Calculated properties

Q: What does r2SCAN+rVV10//rev-vdW-DF2 give for CCCCC* dissociation to CCC* + C2* on TaSi2(10-12)-Si (remark: not checked against measurements; the surface itself rearranges)?
A: The reaction energy (each species adsorbed separately) is -0.32 eV.

Task: estimate the optB88-vdW//r2SCAN+rVV10 result for the reaction AlH3(NMe3) → AlH2(NMe3)* + H* (AlH3(NMe3) = trihydrido(trimethylamine)aluminium) on bare Ru(0001) (1.01 nm² cell) (remark: not checked against measurements).
Answer: reaction energy (from the separated reactants to the adsorbed products) -3.85 eV

Task: estimate the r2SCAN+rVV10//rev-vdW-DF2 result for the reaction HCN* → CN* + H* on Si-terminated IrSi(011) (axes b < a < c) (remark: not checked against measurements).
Answer: reaction energy (each species adsorbed separately) 0.12 eV

Task: estimate the optB88-vdW//rev-vdW-DF2 result for the dissociation of adsorbed CH3C(C)CH3 into adsorbed CH3C(C)CH2 and H on W(110) (remark: not checked against measurements).
Answer: reaction energy (each species adsorbed separately) -0.57 eV

Task: estimate the rev-vdW-DF2 result for the surface reaction Al(N(CH3)2)3Cl(ads) → Al(N(CH3)2)2Cl(ads) + N(CH3)2(ads) on IrAl(110) with mixed Al/Ir termination (remark: this method puts whole depositions too far uphill).
Answer: reaction energy (each species adsorbed separately) -0.53 eV

Q: What does r2SCAN+rVV10 give for the reaction MoO2Cl2 → MoO2Cl* + Cl* at a full inhibitor layer of (dimethylamino)trimethylsilane (bound by SiMe3(NMe2) + H* → SiC3H9* + C2H7N; 3.4 per nm²), less one molecule per cell, on a-InGaZnO4 (6.9 OH/nm²) (lateral cell area: 1.16 nm²) (remark: not checked against measurements; one patch of a glass that a learned potential made; the slab has a lower form)?
A: The reaction energy (from the separated reactants to the adsorbed products) is -1.92 eV.

Q: What does RPBE//rev-vdW-DF2 give for the reaction CCHCHCC* → CHCC* + CHC* on Al/Ni-terminated NiAl(110) (remark: not checked against measurements)?
A: The reaction energy (each species adsorbed separately) is 1.15 eV.

Task: estimate the RPBE//rev-vdW-DF2 result for O loss from HCO* to give CH* and O* on the N-terminated (10-11) facet of epsilon-TaN (remark: not checked against measurements).
Answer: reaction energy (each species adsorbed separately) -1.53 eV

Task: estimate the r2SCAN on r2SCAN+rVV10 geometries result for the reaction Si-O + HBr → Si-Br + H-O of one molecule with one Si-O bond in porous organosilicate glass (SiCOH) with a CH3:Si ratio of 2:3 (Si27C18O45H54 model) (one 1.63 Å bond chosen for a low-energy final state, first coordination shell 3 O + 1 C around the attacked Si and 2 Si around the leaving O, whose bond angle is 151°) (remark: the same calculation in r2SCAN+rVV10 missed its lab check on reaction energies; the glass is a bond-switching model).
Answer: reaction energy (from the free gas and the empty glass, negative if favourable) -0.01 eV

Task: estimate the ωB97M-V//r2SCAN+rVV10 result for the reaction SiH2Cl2(g) → SiHCl2* + H* (dissociative adsorption) at two neighbouring atoms of a step's edge (bare Si and bare Si) on otherwise H-passivated 4H-SiC(000-1) surface with bilayer-high steps (2.62 nm² slab cell) (remark: not checked against measurements; a structure isn't fully relaxed; its electronic state is in doubt).
Answer: reaction energy (from the separated reactants to the product) -3.58 eV

Q: What does optB88-vdW//rev-vdW-DF2 give for the reaction SiH3Cl* → SiH3* + Cl* on Si-terminated tetragonal MoSi2(112) precovered with 16.9 Si per nm² (1.24 nm² cell) (remark: not checked against measurements; the surface itself rearranges; the layer rearranges into a lower form than its reference; the layer has a lower arrangement that the search missed)?
A: The reaction energy (each species adsorbed separately) is -1.35 eV.

Task: estimate the rev-vdW-DF2//r2SCAN+rVV10 result for the reaction HfCp(NMe2)3 → Hf(NMe2)3* + C5H5* (HfCp(NMe2)3 = (cyclopentadienyl)tris(dimethylamido)hafnium) on bare C54-TiSi2(001) (1.57 nm² cell) (remark: not checked against measurements; other bonds change too; the slab has a lower form).
Answer: reaction energy (from the separated reactants to the adsorbed products) -2.31 eV